According to harmonic transition-state theory on optB88-vdW//rev-vdW-DF2, the reaction Ru(PhEt)(chd)* → Ru(PhEt)* + chd* on Ru(0001) precovered with 5.0 H per nm² (1.59 nm² cell, PhEt: ethylbenzene, chd: 1,3-cyclohexadiene) (remark: the same calculation in rev-vdW-DF2 missed its lab check on clean surfaces' barriers; the search may have missed a lower arrangement of the layer; no saddle, and the path may rise further; may be too fast, as any rise to the separated fragments isn't counted) has a log10 k_fwd (s⁻¹) at 200 °C of -18.2, a log10 k_fwd (s⁻¹) at 300 °C of -12.9, a log10 k_fwd (s⁻¹) at 400 °C of -9.1 and a log10 of the probability of reaction per impinging gas molecule at 300 °C, provided the layer does not block it of -15.1.
According to harmonic transition-state theory on RPBE//rev-vdW-DF2, the reaction IrCp(CO)2* + O* → IrCp(CO)* + CO2* on Ir(211) (remark: a pose with a barely broken bond is lower; a lower path, on which other bonds change too, may exist; only an estimate, as no saddle converged) has a log10 of the forward rate coefficient in s⁻¹ per surface site at 200 °C, for unit coverages of the reactants of -7.9, a log10 of the forward rate coefficient in s⁻¹ per surface site at 300 °C, for unit coverages of the reactants of -4.3 and a log10 of the forward rate coefficient in s⁻¹ per surface site at 400 °C, for unit coverages of the reactants of -1.8.
According to harmonic transition-state theory on optB88-vdW//rev-vdW-DF2, the reaction Mo(Cp)* + H* → Mo* + CpH* on Mo(111) (remark: the same calculation in rev-vdW-DF2 missed its lab check on barriers; only an estimate, as no saddle converged) has a log10 of the forward rate coefficient in s⁻¹ per surface site at 200 °C, for unit coverages of the reactants of -10.2, a log10 of the forward rate coefficient in s⁻¹ per surface site at 300 °C, for unit coverages of the reactants of -6.3, a log10 of the forward rate coefficient in s⁻¹ per surface site at 400 °C, for unit coverages of the reactants of -3.5 and a base-10 logarithm of the per-site reverse rate constant in s⁻¹ at 300 °C and unit coverages of 5.3.
According to harmonic transition-state theory on rev-vdW-DF2, the transfer of one oxygen atom from adsorbed RhO(acac) to the Rh(211) surface to leave adsorbed Rh(acac) (acac: acetylacetonate) (remark: this method missed its lab check on barriers) has a log10 k_fwd (s⁻¹) at 200 °C of 7.8, a log10 k_fwd (s⁻¹) at 300 °C of 8.7, a log10 k_fwd (s⁻¹) at 400 °C of 9.3 and a base-10 logarithm of the per-site reverse rate constant in s⁻¹ at 300 °C and unit coverages of 8.8.
According to harmonic transition-state theory on r2SCAN+rVV10//rev-vdW-DF2, the reaction Mo(N(CH3)2)3N* + H* → Mo(N(CH3)2)2N* + HN(CH3)2* on Mo/N-terminated β-Mo2N(001) (remark: the same calculation in rev-vdW-DF2 missed its lab check on barriers) has a log10 of the forward rate coefficient in s⁻¹ per surface site at 200 °C, for unit coverages of the reactants of -4.4, a log10 of the forward rate coefficient in s⁻¹ per surface site at 300 °C, for unit coverages of the reactants of -1.3, a log10 of the forward rate coefficient in s⁻¹ per surface site at 400 °C, for unit coverages of the reactants of 0.8 and a base-10 logarithm of the per-site reverse rate constant in s⁻¹ at 300 °C and unit coverages of -0.5.
According to harmonic transition-state theory on r2SCAN+rVV10//rev-vdW-DF2, the reaction Ti(N(CH3)2)3* → Ti(N(CH3)2)2* + N(CH3)2* on Si-terminated C54-TiSi2(111) (remark: the same calculation in rev-vdW-DF2 missed its lab check on barriers; no saddle, as the path falls straight to the products) has a log10 k_fwd (s⁻¹) at 200 °C of 8.6, a log10 k_fwd (s⁻¹) at 300 °C of 9.3, a log10 k_fwd (s⁻¹) at 400 °C of 9.8 and a base-10 logarithm of the per-site reverse rate constant in s⁻¹ at 300 °C and unit coverages of 6.9.
At the harmonic transition-state theory on optB88-vdW//rev-vdW-DF2 level, *CH₃O → *CH₃ + *O on RuAl(100) (Al-terminated) (remark: the same calculation in rev-vdW-DF2 missed its lab check on barriers) shows a log10 k_fwd (s⁻¹) at 200 °C of -2.8, a log10 k_fwd (s⁻¹) at 300 °C of 0.2, a log10 k_fwd (s⁻¹) at 400 °C of 2.3 and a base-10 logarithm of the per-site reverse rate constant in s⁻¹ at 300 °C and unit coverages of -8.3.